With transition-state theory on r2SCAN+rVV10, we obtain for an Al adatom on Ir(100) (remark: this method missed its lab check on barriers; the prefactor is assumed, and may be tenfold off) a rate per path of the adatom exchange mechanism with a surface-layer atom at 25 °C of 6.1e-14 s⁻¹, a rate per path of the adatom exchange mechanism with a surface-layer atom at 100 °C of 1.1e-08 s⁻¹, a rate per path of the adatom exchange mechanism with a surface-layer atom at 250 °C of 0.011 s⁻¹ and a rate per path of the adatom exchange mechanism with a surface-layer atom at 400 °C of 22 s⁻¹. Calculations on a single Co adatom on Co(0001) with Bi in a quarter of its top layer with transition-state theory on r2SCAN+rVV10 with RPBE's prefactor (remark: not checked against measurements; the adatom is metastable, as it's lower once it enters or rearranges the surface; the added element's arrangement is assumed; the prefactor is assumed, and may be tenfold off) yield a rate per path of the adatom exchange mechanism with a surface-layer atom at 25 °C of 250 s⁻¹ and a rate per path of the adatom exchange mechanism with a surface-layer atom at 100 °C of 25000 s⁻¹.